At the r²SCAN level, Na₃CuNb₄O₁₂ (R3̄, #148) shows an enthalpy of formation of -2.6 eV per atom.
At the r²SCAN level, Rb₄Nb₁₂O₁₉ (I4/mmm, #139) shows an enthalpy of formation of -2.4 eV per atom.
At the r²SCAN level, Sc₂Ru₃RhAl₄ (P4/mmm, #123) shows an enthalpy of formation of -0.8 eV per atom.
At the r2SCAN+rVV10 level, wurtzite indium antimonide (P6₃mc, #186) shows an enthalpy of formation of -0.2 eV per atom. Experimentally, InSb (zincblende, F-43m) has a formation enthalpy of -29.3 kJ/mol (298 K).
According to r2SCAN+rVV10, CsHf₃ZrN₅ (P6₃mc, #186) has an enthalpy of formation of -1.7 eV per atom.
According to r2SCAN+rVV10, alpha-PbO (P4/nmm) has an enthalpy of formation of -1.3 eV per atom. When it is measured, the formation enthalpy is -219 kJ/mol (α, tetragonal).
According to r²SCAN, Cs₂CuPdCl₅ (P4/mmm, #123) has an enthalpy of formation of -1.4 eV per atom.
At the r²SCAN level, MoCo₃Ni₈ (R3̄m, #166) shows an enthalpy of formation of 0.1 eV per atom.